Within r2SCAN meta-GGA, the neutral Alᵢ defect in In₂GaAl₂P₅ (Cm) (30-atom cell, from the pure elements) is found to have an E_f of 3.27 eV.
Pb substituting for Zr in ZrNbC2 (P4/mmm) (1 in 8) was studied in DFT-LDA, where its average DOS within approximately ±0.4 eV of the Fermi level equals 0.308 states/eV per atom.
the (112̄0) Ga₂PAs surface (P3m1) (7.8 Å film) was studied in DFT (PBEsol), where its average nearest-neighbor distance ⟨dNN⟩ equals 2.348 Å, its film thickness measured between the outermost atomic centers equals 6.500 Å and its shortest interatomic distance equals 2.299 Å.
Within DFT (PBE), Ni₄As₃Sb (Pmm2) is found to have a mean atomic volume of 15.3 Å^3/atom.
SnAl₂GeO₆ (R3) was studied in SevenNet-0 (machine-learned potential), where its bulk modulus B0 equals 158 GPa.
Within PBE+D3(BJ), In₄Al₃GaS₂Se₆ (P3m1) (remark: doubtful) is found to have an effective mass of electrons of 0.15 mₑ.
Hg₂STe (R3m) was studied in r2SCAN+D4, where its computed band gap equals 0.00 eV.
the (110) R-Nb₂O₅ surface (7.3 Å film) was studied in HSE06@PBE, where its computed smallest direct gap equals 5.175 eV. In experiments on bulk Nb2O5 (orthorhombic, Pbam), the band gap is 3.5 eV.
The Hf_Ta defect (8-fold site) in Ta₂Se (P4/nmm) (1 in 16) was studied in DFT-LDA (remark: doubtful: it includes the strain energy of another functional's geometry), where its energy of substitution equals -1.08 eV.
Within MACE-MPA-0 (machine-learned potential), the neutral Cᵢ defect in Y₂BiO₂ (I4/mmm) (under -0.75% of biaxial strain in the (001) plane (on the ordered crystal's own axes), 25-atom cell, from the pure elements) is found to have an E_f of 2.86 eV.
Within PBEsol+D3, a sheet of In2SeS (P-3m1) (3 layers) (remark: doubtful) is found to have an ionization potential of 5.71 eV.
A (110)-oriented film of ZnS (about 10 Å thick, with Se for the outermost S) was studied in DFT (PBEsol), where its electron affinity equals 3.58 eV.
An isolated sheet of HfSSe (C2/m) (3 layers) was studied in r2SCAN+D3(BJ), where its cleavage energy equals 0.34 J m-2.
the (101̄0) w-AlN surface (16.2 Å film) was studied in revTPSS, where its ionization potential equals 5.66 eV. As measured, AlN (P63mc) has an ionisation energy of 9.5 eV (air-exposed epitaxial film, unchanged after sputter and anneal, synchrotron ARUPS).
SnGe₂SiO₈ (P1̄) was studied in r2SCAN+D3(BJ), where its hole conductivity effective mass (directional harmonic mean) equals 1.347 mₑ and its alloy formation enthalpy from the C2/m parent compounds Ge₃SiO₈ and Sn₃SiO₈ equals 30.27 meV per atom.
Within DFT (PBE), LiDyS₂ (R3̄m) is found to have a mean atomic volume of 20.4 Å^3/atom.
Within DFT (PBE), CsRbH₂ (P4/mmm) is found to have a mean high-frequency relative permittivity of 3.006 and a long-wavelength refractive index n∞ averaged over polarisation directions of 1.734.
Within r2SCAN+rVV10, an isolated sheet of CoC₂N₂S₂ (C2/m) (1 layer) (remark: doubtful) is found to have an electron affinity of 5.18 eV.
Within PET-OMAD-S+D3(BJ) (machine-learned potential), the (100) surface of HfO2 (Pca21) (10.4 Å film) is found to have an E_surf of 1.97 J m-2.
Within DFT (PBEsol), Zn₂TiSnO₆ (R3) is found to have a mean atomic volume of 10.7 Å^3/atom.
Within DFT (PBE), Ti₂VFe₃ (P3̄m1) is found to have a max. atomic spin moment ms of 0.346 μ_B.
Within DFT (PBEsol), the Cu_Mg defect (site 3 of 3) in Mg₂ZnO₃ (P6̄m2) (1 in 16) is found to have a net μ_spin per cell of 1.001 μ_B and a max. atomic spin moment ms of 0.598 μ_B.
Within DFT (PBEsol), InGaN₂ (P3m1) is found to have a formation energy of -0.25 eV/atom.
Within DFT (PBE), an isolated sheet of AlCl₃ is found to have an ionization potential of 7.96 eV.